{"formula": "clean W(110)", "case": "surface W atom (bonded to 10 W, and to 2 C of the adsorbate; 0.2 Å above the adsorbate-free surface's top heavy atom; one of 2 alike) beside intact adsorbed tricarbonyl(2,3-dimethylbutadiene)ruthenium, areal coverage of 0.88 per square nanometer", "xc": "r2SCAN on r2SCAN+rVV10 geometries", "remark": "at best metastable, as a reacted form is lower", "Q_Bader of W (ground state) [e]": 0.51, "Bader charge of W with the core hole (hole charge included) [e]": -0.06}
{"formula": "the reaction RuO(EtCp)* → Ru(EtCp)* + O* on Ru(10-11)", "xc": "r2SCAN+rVV10//rev-vdW-DF2", "remark": "the same calculation in rev-vdW-DF2 missed its lab check", "E_TS − E_IS, with the adsorbed reactant as initial state [eV]": 0.20}
{"formula": "gas-phase silylation Ti(N(CH3)2)3Cp + Si2H6 → Ti(N(CH3)2)2(SiH3)Cp + SiH3N(CH3)2", "xc": "r2SCAN-D4//ωB97X-D3(BJ)", "remark": "not checked against measurements", "enthalpy of the singlet transition state relative to the separated reactants at 298 K [kJ/mol]": 122.7}
{"formula": "diamond cubic Si", "case": "Cu–C defect pair (Cu_i–C_Si), net magnetization 0 μB (q = +1), 1 μB (q = 0)", "xc": "HISS", "remark": "one charge is never the lowest (negative U); the pair isn't bound at some charges; this method missed its lab check", "(+/0) thermodynamic transition level above the valence band edge [eV]": 1.29, "(+/0) thermodynamic transition level below the conduction band edge [eV]": 0.13}